DFT results

Formula	Space group	Case	Theory	Remark	Phonon cutoff energy [meV]
tetragonal Ta2Te	#129	-	DFT (r2SCAN)	-	23
tetragonal tantalum diboride (TaB2)	#141	-	DFT (r2SCAN)	-	97
CaNi2As2	I4/mmm	-	DFT (r2SCAN)	-	30
orthorhombic RhMgY	#62	-	DFT (r2SCAN)	-	36
B20 NiSi	P213	-	DFT (r2SCAN)	-	50
B3 aluminium phosphide	-	hole transport	PBEsol on HSE06 bands + SOC	The power factor isn't converged with the carriers' mesh of wavevectors	61
Nb6RuIn	Pm-3	-	DFT (r2SCAN)	-	34
Cu3Sn	P63/mmc	-	DFT (r2SCAN)	-	28
tetragonal PtMg2	#140	-	DFT (r2SCAN)	-	43
ZrPtAl	P-62c	-	DFT (r2SCAN)	-	40
rhombohedral GaSc2N	#166	-	DFT (r2SCAN)	-	64
C11b Ni2Ta	-	-	DFT (r2SCAN)	-	34